Simulation summary

| crystal | space group | case | functional | remark | result |
|---|---|---|---|---|---|
| clean (110)-oriented copper surface | - | one impact of a neutral 25 eV Ar atom, θ = 0° from the surface normal, impact parameter b = 1.25 Å (Cu, top layer) and 1.01 Å (Cu, depth 1.1 Å), T_slab = 0 K, depth = 0 at the topmost host atom, negative above | r2SCAN molecular dynamics | one trajectory, not a mean | E_kin of the slab at 1.2 fs 0.00 eV; E_kin of the slab at 7.1 fs 0.00 eV; E_kin of the slab at 13 fs 0.00 eV; E_kin of the slab at 19 fs 0.00 eV; E_kin of the slab at 25.1 fs 0.12 eV; E_kin of the slab at 32.3 fs 2.88 eV |
| hydrogen-terminated silicon (110) with one Si-H bond per top-layer atom | - | etch step (*Si)Si(OH)3 + H2O(g) + H2O(g) → *SiH + H2O(g) + Si(OH)4(g) (H2O breaking the last Si-Si back bond, with a second H2O as the proton's relay; once the site has reacted with 2 H2O), in-plane cell area of 1.25 nm² | HSE06-D3(BJ)//r2SCAN+rVV10 | r2SCAN+rVV10 missed its lab check on barriers; a lower path may exist; in some methods the barrier is that of a needless saddle; the relay never takes the proton | activation barrier relative to the adsorbed reactants 1.33 eV; transition state energy ETS referenced to the free reactants 0.34 eV; ΔE_overall (maximum of later-state minus earlier-state energy, incl. desorption) 1.33 eV |
| the reaction SiI* + H* → HI* + Si* on Si-terminated NiSi2(111) precovered with 15.6 Si per nm² | - | 1.15 nm² cell | rev-vdW-DF2 | not checked against measurements; the surface itself rearranges; an adsorbed state may be short-lived | ΔE_rxn (species adsorbed separately) 1.27 eV |
| wurtzite beryllium oxide | - | nearest-neighbor H_i–Li_Be pair, charge 0, atom: Be with 4 O at 1.62 to 1.72 Å and 1 Li at 2.16 Å, 2.2 Å from the defect | r2SCAN ΔSCF | such values missed their lab check, which had only other elements | EB(Be 1s) − EB(Be 1s, perfect crystal) -0.11 eV |
| GaAs (F-43m) with Cl on 3.12% of the As sites (6.9×10²⁰ cm⁻³) | - | periodic array of neutral dopants, at the undoped r2SCAN lattice, site symmetry mm2 | r2SCAN meta-GGA | - | mean stress-free linear lattice strain 0.061 %; relative change in lattice parameter per unit dopant concentration 0.88 Å³ |
| Nb_5 on α-Al2O3(0001) with 15.3 μ-OH per nm² (hydroxylated surface) | - | lowest-energy geometry found, no chemical reaction with the support | DFT (PBEsol) | the same calculation in r2SCAN+rVV10 missed its lab check; rests on an intact structure that is metastable against reacting with the surface; the program warned about an electronic state | cluster binding energy per atom with respect to atoms in vacuum (> 0 if bound) 4.95 eV |
| non-crystalline Ga-Zn oxide of metal composition Ga:Zn = 5:1 | - | Ga atom (with a share of the trapped electrons; neighbours O at 1.95, 1.96, 2.00 and 2.05 Å; nearest metal Ga at 2.46 Å; 1.81 Å from the defect) at an O vacancy (charge 0; the missing O was bonded to 3 Ga and 1 Zn; nearest metals Ga at 1.6 Å, Ga at 1.8 Å, Ga at 2.1 Å, Zn at 2.7 Å and Ga at 3.5 Å) | r2SCAN meta-GGA | a learned potential made the glass | gain ΔNs in sphere-integrated s-state occupation, referenced to the same atom in the defect-free system 0.08 |
| GaP (F-43m) with Ge on 1.56% of the P sites (3.9×10²⁰ cm⁻³) | - | periodic array of neutral dopants, at the undoped r2SCAN lattice, no spin-orbit coupling | LAK on r2SCAN geometries | not checked against measurements; its carriers are neither clearly free nor bound | CBM shift upon doping, with host-core alignment 0.023 eV; unfolded weight at the conduction band edge Ec 99 %; proportion of the CBM wavefunction residing on Ge 0.3 % |
| Rh(111) + 16.1 Cl/nm² (adsorbed on the bare surface) | - | removal of one surface atom as RhCl3(g), cell area 0.75 nm² | rev-vdW-DF2//r2SCAN+rVV10 | not checked against measurements; a rebuilt layer, which a real surface needn't reach; an upper bound; r2SCAN+rVV10's magnetism here may be an artefact | minimum removal energy over the sites sampled, any ligands coming from the surface 2.97 eV |
| polar orthorhombic (Pca21) HfO2 with Er on 6.25% of the cation sites and compensating vacancies on 1.56% of the O sites | - | (111) film at +2% biaxial strain, one quasi-random Hf30Er2O63 cell, lowest unconstrained path found for polarization reversal in 32 formula units | HSE06 on r2SCAN+rVV10 geometries | not checked against measurements; the saddle is unconfirmed | polarization switching barrier 26.8 meV per formula unit |
| amorphous TiO2 | - | one triplet O2 molecule, at one cell's bottleneck, in a ring of 5 Ti and 5 O atoms, centred 1.63 Å from the nearest atom of the undisturbed glass, closest contact O to O 2.26 Å | PBE0-D3(BJ) on r2SCAN+rVV10 geometries | not checked against measurements; a learned potential made the glass; bonds of the glass change; the search can miss sites where the gas takes an electron or reacts | permeation barrier (highest point on the lowest-barrier path through the glass, relative to the free gas) 3.03 eV; diffusion barrier (highest point on the lowest-barrier path through the glass, relative to the lowest-energy site) 2.82 eV |
| purple plague (AuAl2) | Fm-3m | freestanding (110) thin film (t = 1.06 nm), 5-monolayer film, J ∥ [001], 300 K | PBEsol + non-self-consistent spin-orbit coupling on rescaled r2SCAN geometries | not checked against measurements | ballistic conductance per unit width 6.80 G₀/nm; Sharvin conductance per unit cross section GSh/A 0.497 ×10¹⁵ S/m²; ballistic conductance per unit area relative to bulk 0.751; fraction of bulk conductivity at the same constant scattering time 0.433 |
| cubic GaN (100) slab model (rock salt, Fm-3m, 8 cation layers, no substrate) | - | 3 adsorbed H2O per face in a 2×2 cell (36 Å²) | one-shot HSE06 on r2SCAN+rVV10 orbitals and geometries | not checked against measurements; it may have no barrier to the lower form; sensitive to the arrangement of H; only metastable | ionization energy shift with respect to the bare film (referenced to the bulk band edge, average of both faces) -0.08 eV |
| reaction Al(CH3)* → Al* + CH3* on Al-terminated γ-TiAl(110) precovered with 15.3 Al per nm² | - | A = 1.37 nm² | r2SCAN+rVV10//rev-vdW-DF2 | this method puts whole depositions too far uphill; the slab's lower magnetic state isn't used | ΔE_rxn (species adsorbed separately) -0.05 eV |
| dissociation of adsorbed AlH(CH3)2 into adsorbed AlH(CH3) and CH3 on the Al/Ni-terminated NiAl(110) surface bearing 7.5 Cl atoms per nm² | - | A = 0.94 nm² | RPBE//rev-vdW-DF2 | - | reverse activation barrier from the separately adsorbed products 0.82 eV; ETS − E(gas-phase reactant) -0.08 eV; transition-state destabilisation relative to the clean surface, both energies referenced to the gas (positive = less stable) 0.45 eV |
| non-crystalline In-Ga oxide of metal composition In:Ga = 1:5 | - | Ga atom (with a share of the trapped electrons; neighbours O at 1.86, 1.90 and 1.99 Å; nearest metal Ga at 2.41 Å; 3.02 Å from the defect) at interstitial H (charge -1; as a hydroxyl; nearest metals Ga at 2.6 Å, Ga at 2.7 Å, Ga at 2.8 Å, Ga at 2.9 Å and Ga at 3.0 Å) | HSE06 ΔSCF on r2SCAN geometries | not checked against measurements; a learned potential made the glass; metals trap two of the electrons, and in HSE06 such forms are almost never as stable as charge +1; includes a lasting rearrangement of the glass; without the cell's charged background, about 0.2 eV higher per unit of positive charge | Ga 2p binding energy relative to the average for gallium in the defect-free film -0.63 eV |
| gaseous Zr2(C6H15NSi)2(NMe2)4 (C6H15NSi has SMILES CC[Si]([N-2])(CC)CC) | - | from the P21/c crystal, 2 f.u. per primitive cell, hypothetical, assumed isostructural with the Ti analogue | rev-vdW-DF2 | - | dipole moment 0.00 D; lowest harmonic frequency 23 cm-1; mean bond length ⟨d(Zr–N)⟩ 2.071 Å; average bridged Zr–Zr distance 3.095 Å |
| In_4 on clean Ge(100)-p(2×2) with buckled dimers | - | adsorbed without reacting with the surface | HSE06+D3(BJ)//r2SCAN+rVV10 | the same calculation in r2SCAN+rVV10 missed its lab check; may include a change of the surface itself | heaped or upright form energy, taken relative to the flat-lying form 1.07 eV |
| (0001)-oriented β-Si3N4 with surface concentrations of 6.0 × 10¹⁴ NH2/cm² and 6.0 × 10¹⁴ NH/cm² | - | F atom (in ClF, which has no bond to the surface; bonded to Cl; accepting an H bond from N) of reacted ClF3 (split into ClF2 (with no bond to the surface) and F (on N)), surface concentration Γ = 0.67 nm⁻² | r2SCAN ΔSCF on r2SCAN+rVV10 geometries | not checked against measurements; other products may be lower | initial-state contribution to the F 1s core-level shift relative to F bonded to Cl in gaseous ClF3, a mean over 3 such atoms -3.14 eV |
| amorphous oxide with a metal composition of In:Ga:Zn = 4:2:3 | - | H atom (neighbours Ga at 1.62 Å (which has 2 O), In at 2.06 Å (5 O); nearest O at 2.36 and 2.48 Å) at an O vacancy with one H 2.8 Å away (charge 0; as H on metal; the missing O was bonded to 2 In and 1 Ga; the metals nearest to the vacant site are Ga at 1.8 Å, Ga at 2.3 Å, In at 2.4 Å, Zn at 2.5 Å and In at 2.9 Å) | HSE06 on r2SCAN geometries | a learned potential made the glass; it may ionize in a larger cell; this form is never the stable one in HSE06 | s-like net spin within the atom's PAW radius 0.038 electrons |
| wurtzite AlN | P63mc | W on Al's site, charge -1, spin 2, about Cs symmetry, nucleus: Al with 4 N at 1.85 to 1.91 Å, 3.07 Å from the atom with the most spin | HSE06 hybrid DFT | sensitive to the k-mesh; the sign means little, as η is near 1 | ²⁷Al quadrupolar coupling constant -2.08 MHz; asymmetry parameter η 0.93 |
| titanium disilicide (TiSi2) | Fddd | bound I–vacancy pair, with the vacancy on the Si site,, I with 5 Ti and 9 Si neighbors, incl. vacancy formation, μ_I from HI with H2 released, μ_Si from pure Si | r2SCAN+rVV10 on rescaled r2SCAN geometries | not checked against measurements | heat of solution without zero-point correction 2.47 eV; solution energy including r2SCAN zero-point energy 2.49 eV |
| perovskite BaTiO3 supercell of 8 formula units with 1 Ti replaced by Mg and 1 O removed | - | most stable configuration found, fully relaxed cell, monoclinic Cm, pseudocubic a ≤ b ≤ c, monodomain, constant strain, T = 0 K | DFT (PBEsol) | the same calculation in r2SCAN+rVV10 missed its lab check; the cell is polar, so this may be a frozen ferroelectric's response | smallest eigenvalue of the static dielectric tensor 34.2; second-largest eigenvalue of the total (electronic + ionic) dielectric tensor 88.5; largest principal zero-frequency dielectric constant 111 |
| •C≡Si_3 centre near the polar-face 4H-SiC/SiO2 interface | - | 0.8 Å into the 4H-SiC from interface 2, the C face, (000-1), of 4H-SiC against SiO2, total charge +1, reaction: among the atoms of C-H + H in a bond of the channel, a step that breaks C-H and Si-H and forms C-H and C-Si | r2SCAN meta-GGA | one path at one site in one model; the products have a lower arrangement; the same calculation in HSE06 missed its lab check | energy of the final state relative to the neutral dangling bond, gas-phase H2 and a hole at the 4H-SiC valence-band edge -1.44 eV |
| CoCp(CO)2 adsorbed on hydroxylated β-Ga2O3(010), with 5.8 terminal OH and 5.8 bridging OH per nm² | - | coverage 0.73 × 10¹⁴ cm⁻², molecular state | ωB97M-V//r2SCAN+rVV10 | not checked against measurements | ΔE_ads (negative means binding) -0.81 eV |
| zinc blende ZnS | - | S_Zn defect, charge +1, Cs but nearly C2v symmetry, atom: the defect's S, with 2 S as neighbours | r2SCAN meta-GGA | - | S-S-S valence angle 117 deg |
| amorphous In-Ga-Zn oxide (In:Ga:Zn = 10:1:1) | - | In atom (bonded to 6 O; 3.38 Å from the defect) at interstitial H (charge -1; as a hydroxyl; nearest metals In at 2.7 Å, In at 2.8 Å, Zn at 2.9 Å, In at 3.2 Å and In at 3.3 Å) | r2SCAN meta-GGA | not checked against measurements; a learned potential made the glass; it may ionize in a larger cell; metals trap two of the electrons, and in HSE06 such forms are almost never as stable as charge +1; without the cell's charged background, about 0.2 eV higher per unit of positive charge; with the core hole its sign may differ | initial-state ΔBE(In 1s) vs. the In mean in the defect-free film -0.25 eV; change in the atom's initial-state In 1s binding energy on introducing the defect -0.01 eV |
| amorphous SiO2 with 4.1 OH per nm² | - | band of the bend of OH bonded to Si (mixed with the Si-O stretch of OH bonded to Si; the lower in wavenumber of 2 such; one mode per cell) at the reacting site before the step O-H* + O-SiH3* → (O)2SiH2* + H2 (earlier: SiH3(NiPr2) binds at O-H and loses NiPr2 as HNiPr2), 1.5 nm² cell | DFT (PBEsol) | not checked against measurements; one small patch, and a learned potential made the glass | infrared intensity per cell for polarization perpendicular to the surface 130 km/mol |
| SnF4(001) surface | - | reaction Sn(HCOO)3* + F* + HCOOH(g) → Sn(HCOO)4* + HF(g) at a top Sn atom (originally bonded to 6 F), cell area 1.65 nm² | r2SCAN+rVV10 | not checked against measurements; a state may be metastable | ΔE_uptake of the ligand -0.18 eV |
| the reaction Rh(CO)2* → Rh(CO)* + CO* on Al/Rh-terminated RhAl(110) precovered with 11.9 Al per nm² | - | 1.01 nm² cell | harmonic transition-state theory on r2SCAN+rVV10//rev-vdW-DF2 | the same calculation in rev-vdW-DF2 missed its lab check on clean surfaces' barriers; the barrier may be too high, as the path starts above the reactants' lowest state | log10 k_fwd (s⁻¹) at 200 °C 7.3; log10 k_fwd (s⁻¹) at 300 °C 8.2; log10 k_fwd (s⁻¹) at 400 °C 8.8 |
| the reaction Si3H8* → SiH3SiHSiH3* + H* on Si-terminated tetragonal MoSi2(112) precovered with 4.0 N(CH3)2 per nm² | - | 1.24 nm² cell | r2SCAN+rVV10//rev-vdW-DF2 | the same calculation in rev-vdW-DF2 missed its lab check on clean surfaces' barriers | intrinsic activation energy of the surface step, from the adsorbed reactant 1.15 eV; reverse activation barrier from the separately adsorbed products 1.30 eV; ETS − E(gas-phase reactant) 0.68 eV; transition-state destabilisation relative to the clean surface, both energies referenced to the gas (positive = less stable) 0.87 eV |
| zircon-type hafnium silicate | - | nearest-neighbor H_i–Si_Hf pair, most stable geometry for each charge state | DD-r2SCAN | not checked against measurements | charge-state transition level (2+/+) referenced to the VBM 1.07 eV; dε(+2/+1)/dP, referenced to the VBM -10 meV/GPa; d[EC − ε(+2/+1)]/dP 34 meV/GPa |